Simulation summary

We ran DFT (r2SCAN) on vacancy-ordered double perovskite Cs2HfI6 and found that its ΔHf is -1.6 eV atom⁻¹.
We ran SCAN on tetragonal intermetallic Zr4MoAl3 (No. 139) (remark: doubtful: it includes the strain energy of another functional's geometry) and found that its ΔHf is -0.4 eV atom⁻¹.
When rhombohedral sodium copper antimonide Na5CuSb2 (No. 166) is calculated with r2SCAN+D3(BJ), the ΔHf is -0.4 eV atom⁻¹.
We ran optB86b-vdW on HfTaW4 (Cmmm) and found that its ΔHf is -0.1 eV atom⁻¹.
When Ta3WCo2 (Fmm2) is calculated with MACE-MPA-0 (machine-learned potential), the ΔHf is -0.2 eV atom⁻¹.
When YIn4As5 (I-4m2) is calculated with r2SCAN+D3(BJ)-ATM, the ΔHf is -0.5 eV atom⁻¹.
We ran DFT-PBEsol on Y3Ag4InS8 (C2/m) and found that its ΔHf is -1.1 eV atom⁻¹.
We ran r2SCAN-L on Sr3ZnCuO5 (Imm2) (remark: doubtful: it includes the strain energy of another functional's geometry) and found that its ΔHf is -2.2 eV atom⁻¹.